Task: estimate the Meep, on r2SCAN result for tetragonal CoMnSi$_4$ [I4/m, no. 87].
Answer: dense-line contrast of the mask 91.0 % and two-pitch best-focus delta of the mask 9.0 nm

Task: estimate the Meep, on r2SCAN result for monoclinic RuMg$_5$ [C2/m, no. 12].
Answer: dense-line contrast of the mask 94.4 % and two-pitch best-focus delta of the mask 18.9 nm

Q: What does Meep, on r2SCAN give for tetragonal Au$_2$YSi$_2$ [I4/mmm, no. 139]?
A: The dense-line contrast of the mask is 94.3 % and the two-pitch best-focus delta of the mask is 8.8 nm.

Q: What does Meep, on r2SCAN+rVV10 give for tetragonal Bi$_3$Rh$_2$Ca$_3$ [P4/mmm, no. 123]?
A: The dense-line contrast of the mask is 93.5 % and the two-pitch best-focus delta of the mask is 8.1 nm.

Task: estimate the Meep, on r2SCAN result for monoclinic InAu$_4$Li [C2/m, no. 12].
Answer: dense-line contrast of the mask 95.9 % and two-pitch best-focus delta of the mask 9.3 nm

Q: What does Meep, on r2SCAN give for orthorhombic Al$_3$Co$_5$ [Cmmm, no. 65]?
A: The dense-line contrast of the mask is 97.1 % and the two-pitch best-focus delta of the mask is 5.9 nm.

Q: What does Meep, on r2SCAN give for cubic ordered Hf$_{0.5}$Ti$_{0.5}$W$_2$ [F$\bar{4}$3m, no. 216]?
A: The dense-line contrast of the mask is 92.1 % and the two-pitch best-focus delta of the mask is 8.9 nm.

Task: estimate the Meep, on r2SCAN result for orthorhombic MoLuC$_2$ [Pnma, no. 62].
Answer: dense-line contrast of the mask 97.0 % and two-pitch best-focus delta of the mask 5.7 nm

Q: What does Meep, on r2SCAN give for orthorhombic Mg$_4$La$_3$Si$_4$ [Immm, no. 71]?
A: The dense-line contrast of the mask is 92.6 % and the two-pitch best-focus delta of the mask is 12.7 nm.

Q: What does Meep, on r2SCAN give for tetragonal Pd$_5$Fe$_2$ [I4/mmm, no. 139]?
A: The dense-line contrast of the mask is 93.9 % and the two-pitch best-focus delta of the mask is 13.4 nm.

Q: What does Meep, on r2SCAN give for MgAg3Sn [Cmcm]?
A: The dense-line contrast of the mask is 94.7 % and the two-pitch best-focus delta of the mask is 15.7 nm.

Task: estimate the Meep, on r2SCAN result for Pt2Sn3 [P63/mmc].
Answer: dense-line contrast of the mask 93.3 % and two-pitch best-focus delta of the mask 9.4 nm